First-principles data

At the M06 level, ScAuGe (F-43m) shows a theoretical Eg of 1.06 eV. At the hybrid DFT (HSE06) level, ZrV2S5Se (Cm) (remark: doubtful: it includes the strain energy of another functional's geometry) shows a formation energy per atom of -1.17 eV/atom. According to DFT (r2SCAN), TiNbRh2Pt2Zn2 (C222) has a calculated density of 12.33 g/cm^3, an average nearest-neighbor distance of 2.704 Å, a lattice parameter a of 5.647 Å, a lattice constant b of 7.328 Å, a unit-cell edge length c of 5.645 Å and an avg. NN distance at the Ti site (12 neighbors) of 2.743 Å. According to DFT (r2SCAN), In3GaP3Sb (Pm) has a lowest Γ-point phonon frequency excluding acoustic modes (imaginary reported as negative) of 37.29 cm^-1. At the DFT-PBEsol level, Zn2PbSiN4 (Pm) shows a volume per atom of 12.5 Å^3/atom. According to BLYP, NiAl3 (nickel trialuminide) (Cmcm) has a volume per atom of 15.4 Å^3/atom. According to DFT-PBEsol, CuAuZnGeTe4 (I-4) (remark: without LO-TO splitting) has a highest-frequency Γ mode without LO–TO splitting of 202 cm^-1. According to DFT-PBEsol, Ga2Al3Bi5 (I-4m2) (remark: without LO-TO splitting) has a highest-frequency Γ mode without LO–TO splitting of 304 cm^-1. At the PET-MAD-S 1.6 (machine-learned potential) level, CaScSeS (R3m) shows a Voigt–Reuss–Hill shear modulus of 45.30 GPa, an aggregate Young's modulus Y (VRH) of 112.6 GPa, an elastic stiffness constant C11 of 128.7 GPa, an elastic stiffness constant C12 of 35.60 GPa, an elastic stiffness constant C13 of 52.57 GPa and an elastic stiffness constant C33 of 117.0 GPa. At the DFT (r2SCAN) level, CaPb2SnTe4 (P2/m) (uniaxial [001] strain of +2.4%, laterally clamped) shows an E(ε) − E(0) of 4.274 meV/atom and a uniaxial stress (tension positive) of 1.647 GPa. According to DFT-PBEsol, Li2TiN2 (P-3m1) has a volume per atom of 8.7 Å^3/atom. At the DFT (r2SCAN) level, WNbCu3Al3 (P4mm) shows a room-temperature resistivity of 58.3 μΩ cm. According to r2SCAN+SOC, Ta2Nb2CN (P3m1) ((0001) biaxial strain, ε = -2%) has a volume per atom of 13.4 Å^3/atom. According to DFT-PBEsol, CaHf2Pt3 (P4/mmm) (remark: without LO-TO splitting) has a highest-frequency Γ mode without LO–TO splitting of 191 cm^-1. According to r2SCAN+SOC, VTaP2 (P-3m1) has a volume per atom of 14.6 Å^3/atom. At the DFT (r2SCAN) level, Ag4Sn2S2Te3Se (P1) shows an average distance from Te to its 4 nearest neighbors of 2.778 Å. At the DFT (r2SCAN) level, Ca2ZnAl3 (R-3m) shows a calculated density of 3.022 g/cm^3, an average nearest-neighbor distance of 2.948 Å, a lattice parameter a of 5.637 Å, a unit-cell edge length c of 13.57 Å and an avg. NN distance at the Zn site (6 neighbors) of 2.786 Å. At the optB86b-vdW level, CaZnAgIn (F-43m) (at the lattice parameters of CaAuAgIn) shows a theoretical Eg of 0.00 eV. According to DFT-PBEsol, CsCdInBr2Cl4 (C2) has a static εr of 6.9. According to PET-OMat-S+D3(BJ) (machine-learned potential), rock-salt SrTe (Fm-3m) has a κl,avg (300 K) of 10.09 W/(m·K) and a mean phonon thermal conductivity κph at 300 K, excluding phonon-isotope scattering of 10.41 W/(m·K). According to DFT-PBEsol, Y2S (P4/nmm) has a near-Fermi-level density of states (DOS, window half-width ≈ 0.2 eV) of 0.853 states/eV per atom, a Drude plasma energy ħω_p averaged over directions of 2.706 eV, an ab-plane unscreened plasma frequency of 2.849 eV, a c-axis Drude plasma frequency of 2.395 eV, a ρ × λ (directional average) of 22.75 10⁻¹⁶ Ω m² and a (ρλ)_ab of 21.53 10⁻¹⁶ Ω m². According to DFT (r2SCAN), CsLuSTe (R3m) (at the lattice parameters of CsLaSTe) (remark: without LO-TO splitting) has a highest-frequency Γ mode without LO–TO splitting of 189 cm^-1. According to r2SCAN+D3(BJ), Si3GeS8 (I-42m) has a theoretical Eg of 1.61 eV. According to DFT (r2SCAN), CaTe2 (I4/mcm) has a lattice parameter a of 6.894 Å, a unit-cell edge length c of 7.991 Å, a calculated density of 5.164 g/cm^3 and an average nearest-neighbor distance of 2.970 Å.